Computed values

formula, symmetry, case, theory, isotropic hyperfine parameter A_iso of ¹⁴N [MHz], nitrogen-14 anisotropic hyperfine parameter (A∥ − a)/2 [MHz], ¹⁴N quadrupole coupling constant e²qQ/h [MHz], net spin within the atom's Voronoi cell [electrons]
wurtzite AlN, P63mc, "Se on N's site, charge 0, spin 1/2, about Cs symmetry, nucleus: N with 4 Al at 1.85 to 1.90 Å, 3.25 Å from the atom with the most spin", PBEsol on HSE06 geometries, 32.1, 1.68, -0.09, 0.052